DFT results

Calculations on the (311) surface of α-Sn (space group Fd-3m) (5.9 Å film, hydrogen-capped) with r2SCAN+rVV10 (remark: doubtful: it includes the strain energy of another functional's geometry) yield a γ (relative to bulk and molecular H₂) of 0.670 J/m².
With hybrid DFT (HSE06), we obtain for scheelite-type HfGeO₄ a calculated widest band gap in the vicinity of the Fermi level of 6.177 eV and a calculated HOMO-LUMO energy gap ΔE_HL of 6.177 eV.
Calculations on a sheet of In2SeS (space group P63mc) (2 layers) with DFT (LDA) yield a directionally averaged hole effective mass (harmonic mean) of 3.391 mₑ.
Calculations on FeCaBaN₂ (space group C2/m) with PBEsol+SOC (remark: not the ground state) yield a net magnetic moment μ of 0.40 Bohr magnetons per atom.
With r2SCAN+SOC, we obtain for a neutral B interstitial (Bᵢ) in PdIrGe₂ (space group Pmn2₁) (32-atom cell, from the pure elements) (remark: doubtful: it includes the strain energy of another functional's geometry) a formation energy E_f of 1.99 eV.
Calculations on Mo₃Nb₂Si₁₀(010) surface (space group Fmmm) (8.0 Å film) with r2SCAN+SOC yield a mean density of states in a window of roughly ±0.2 eV centred on E_F of 0.427 states/eV per atom.
Calculations on Zr₂TiHfO₂ (space group Pm) with DFT (r2SCAN) yield a cell volume per atom of 14.9 Å3/atom.
With DFT (r2SCAN), we obtain for ordered ZnSe₀.₂Te₀.₈(100) surface (space group I-4m2) (4.2 Å film) an IP of 5.59 eV.
Calculations on Mo3Co3Al2 (space group R32) with EAM (force field) yield a second-order elastic constant C44 of 58.87 GPa, a Hill-averaged Poisson ratio of 0.339, a v_L (polycrystal) of 5.325 km s⁻¹, an aggregate shear-wave velocity V_S of 2.627 km s⁻¹ and a Debye temperature Θ_D from the average sound velocity of 357.6 K.
With hybrid DFT (HSE06), we obtain for Sn substituting for Si (next to 1 C) in GeSi6C (space group Amm2) (1 in 24) (remark: doubtful: it includes the strain energy of another functional's geometry) a substitution energy of 0.85 eV.
Calculations on a neutral Ag interstitial (Agᵢ) in Ag₃NaK₂C₆N₆ (space group P-31m) (54-atom cell) with DFT-PBEsol yield a greatest distance moved by any host atom of 0.471 Å.
Calculations on GaZr₂ (space group P6₃/mmc) with GAM yield a mean density of states in a window of roughly ±0.2 eV centred on E_F of 0.942 states/eV per atom.
Calculations on InAl4P2As3 (space group Cm) with DFT-PBEsol yield a heat of formation of -0.43 eV atom⁻¹.
With DFT (r2SCAN), we obtain for Ni₃Co₈Fe(10-10) surface (space group P-31m) (11.1 Å film) a net magnetic moment μ of 1.67 Bohr magnetons per atom.
Calculations on the (010) surface of CoPt2Ni3 (space group Cm) (3.9 Å film) with DFT (r2SCAN) yield a mean density of states in a window of roughly ±0.2 eV centred on E_F of 0.752 states/eV per atom, a spin polarization around the Fermi energy of -47.01 % and a largest local magnetic moment (spin contribution) of 2.220 μ_B.
With MACE-MPA-0 (machine-learned potential), we obtain for O substituting for S in AuGaS2 (space group R-3m) (1 in 14) a substitution energy of -1.14 eV.
Calculations on MnAg₃P₂O₈ (space group P-1) with DFT-PBEsol yield a largest local magnetic moment (spin contribution) of 3.306 μ_B.
With DFT (r2SCAN), we obtain for neutral antisite Ca on the Se sublattice (CaSe) (next to 6 La) in La₃CaSe₄ (space group Pm-3m) (32-atom cell) a mean density of states in a window of roughly ±0.4 eV centred on E_F of 0.473 states/eV per atom.
Calculations on Nb-site In (InNb) in Co₂Nb (space group Fd-3m) (1 in 8) with DFT (r2SCAN) yield a mean density of states in a window of roughly ±0.4 eV centred on E_F of 1.055 states/eV per atom, a spin polarization around the Fermi energy of -12.73 %, a total spin moment per cell of 27.29 μ_B and a largest local magnetic moment (spin contribution) of 1.743 μ_B.
With MACE-MPA-0 (machine-learned potential), we obtain for the (10-10) surface of Mg3RhAg2 (space group P-3m1) (7.8 Å film) a surface formation energy of 1.09 J/m².
With DFT (r2SCAN), we obtain for Zn₃BeSe₄(100) surface (space group I-42m) (11.0 Å film) a surface formation energy of 1.18 J/m².
Calculations on AgPdZrMg (space group F-43m) with DFT (r2SCAN) yield a mean density of states in a window of roughly ±0.4 eV centred on E_F of 0.645 states/eV per atom.
With PET-OMAD-S (machine-learned potential), we obtain for Y6Cu6In2Ge (space group C2/m) a Hill-averaged shear modulus G_H of 27.58 GPa, a Hill Young's modulus E_H of 73.65 GPa, a maximum phonon frequency at Γ (simulation cell) of 204.1 cm⁻¹, an enthalpy of mixing ΔH_mix from the Cmmm end members Y₂Cu₂Ge and Y₂Cu₂In of 9.745 meV atom⁻¹, a Hill-averaged Poisson ratio of 0.335 and a v_L (polycrystal) of 4.062 km s⁻¹.
With r2SCAN+D3(BJ), we obtain for a neutral Ga vacancy (VGa) (site 7 of 8) in a sheet of Ga₄Te₂SeS (32-atom cell, from the pure elements) (remark: doubtful: it includes the strain energy of another functional's geometry) a formation energy E_f of 2.85 eV.
Calculations on a 2D sheet of Bi₂BaF₁₂ (space group P-1) (1 layer) with PBEsol+D3(BJ) (remark: doubtful: it includes the strain energy of another functional's geometry) yield a heat of formation of -2.24 eV atom⁻¹.
Calculations on Sn substituting for Si in Y5Si3 (space group P63/mcm) (1 in 12) with PET-OMat-S (machine-learned potential) yield a substitution energy of -0.01 eV.
Calculations on a neutral N vacancy (VN) (site 1 of 4) in NbTi₅C₂N₄ (space group P3m1) (48-atom cell) with hybrid DFT (HSE06) yield a mean density of states in a window of roughly ±0.4 eV centred on E_F of 0.271 states/eV per atom.
Calculations on AlMnCrTi(110) surface (space group F-43m) (6.3 Å film) with DFT-PBEsol (remark: doubtful) yield a net magnetic moment μ of 1.05 Bohr magnetons per atom.
With hybrid DFT (HSE06), we obtain for Y-site Lu (Lu_{Y}) in VYO₄ (space group I4₁/amd) (1 in 6) a substitution energy of 0.36 eV.
Calculations on MnSe₂O₅(001) surface (space group C2/c) (5.1 Å film) with hybrid DFT (HSE06) yield an IP of 6.36 eV.
With r2SCAN+rVV10, we obtain for CoSc₄Sb(001) surface (space group C2/c) (12.6 Å film) a vacuum work function of 3.28 eV.
Calculations on neutral antisite Ag on the Al sublattice (AgAl) in Al₂AgZr₂ (space group P4/mbm) (40-atom cell, from the pure elements) with optB88-vdW (remark: doubtful: it includes the strain energy of another functional's geometry) yield a formation energy E_f of 1.26 eV.